Calculations on a neutral Sb vacancy in hexagonal Al3As2Sb (P63mc, hexagonal) (48-atom host supercell) with hybrid DFT (HSE06) (remark: doubtful) yield a total magnetization of the cell of 0.500 μ_B and a largest local magnetic moment (spin contribution) of 0.041 μ_B.

Calculations on Sc4SnSbTe2 (P2/m) with SCAN yield a N(E) within ~0.4 eV of E_F of 0.363 states/eV per atom.